Calculated properties

When SrIrO3 (C2/c) is calculated with r2SCAN (remark: elastically unstable), the second-order elastic constant C$_{46}$ is 14.0 GPa. When VCrAs4 (Cm) is calculated with r2SCAN, the second-order elastic constant C$_{46}$ is 10.7 GPa. When trigonal Ga$_2$Ir$_2$LaY (P$\bar{3}$m1, no. 164) is calculated with r2SCAN, the second-order elastic constant C$_{11}$ is 186 GPa, the second-order elastic constant C$_{12}$ is 135 GPa, the second-order elastic constant C$_{13}$ is 80.8 GPa, the second-order elastic constant C$_{33}$ is 107 GPa, the second-order elastic constant C$_{44}$ is 22.9 GPa and the second-order elastic constant C$_{14}$ is 8.6 GPa. We ran r2SCAN on orthorhombic CaNb$_2$O$_6$ (Pbcn, no. 60) and found that its second-order elastic constant C$_{44}$ is 55.3 GPa, its second-order elastic constant C$_{55}$ is 73.0 GPa and its second-order elastic constant C$_{66}$ is 46.3 GPa. When orthorhombic CaCu$_5$Ge$_2$ (Immm, no. 71) is calculated with r2SCAN, the second-order elastic constant C$_{11}$ is 134 GPa, the second-order elastic constant C$_{12}$ is 63.3 GPa, the second-order elastic constant C$_{13}$ is 71.8 GPa, the second-order elastic constant C$_{22}$ is 202 GPa, the second-order elastic constant C$_{23}$ is 69.5 GPa and the second-order elastic constant C$_{33}$ is 166 GPa. When cubic Ga$_{12}$IrLa$_4$ (Im$\bar{3}$m, no. 229) is calculated with r2SCAN, the second-order elastic constant C$_{11}$ is 149 GPa, the second-order elastic constant C$_{12}$ is 42.7 GPa and the second-order elastic constant C$_{44}$ is 55.4 GPa. We ran r2SCAN on Ti5VIr6 (Immm) and found that its second-order elastic constant C$_{11}$ is 351 GPa, its second-order elastic constant C$_{12}$ is 179 GPa, its second-order elastic constant C$_{13}$ is 192 GPa, its second-order elastic constant C$_{22}$ is 399 GPa, its second-order elastic constant C$_{23}$ is 180 GPa and its second-order elastic constant C$_{33}$ is 356 GPa. We ran r2SCAN on La12SnGe4S28 (P1) and found that its second-order elastic constant C$_{45}$ is 1.3 GPa, its second-order elastic constant C$_{46}$ is 0.0 GPa and its second-order elastic constant C$_{56}$ is 1.8 GPa.